First-principles data

| Compound | Space group | System | Method | Remark | Surface energy [J/m²] |
|---|---|---|---|---|---|
| MgZnO2 | R-3m | (10-10) surface, 4.4 Å film | DFT (PBE) | - | 1.71 |
| (010)-oriented TiSi surface | No. 65 | 16.4 Å slab | DFT (PBEsol) | - | 1.40 |
| (010)-oriented NiPtSi2 surface | No. 26 | 5.9 Å slab | r²SCAN+SOC | doubtful: it includes the strain energy of another functional's geometry | 2.17 |
| SrCaPCl | P4/mmm | (110) surface, 6.1 Å film | rSCAN | doubtful: it includes the strain energy of another functional's geometry | 0.33 |